Computed values

Compound & Case & Theory & Remark & Change on doping in the vacuum-level step (polarization's positive face minus polarization's negative face) [eV] \\
\hline
freestanding (001)-oriented HfO2 thin film 6 cation layers thick, cut from the ferroelectric orthorhombic Pca2_1 phase & polar axis c, 1×2 cell, with 2 × (OH⁻ added on the positive face and H⁺ added on the negative face), doped with 1 Al for Hf and 1 F for O per 52 Å² cell, dopants in the middle layers & r²SCAN on r²SCAN+rVV10 geometries & not checked against measurements; sensitive to the arrangement of H; its sign can depend on which middle layer the dopants took & 0.03 \\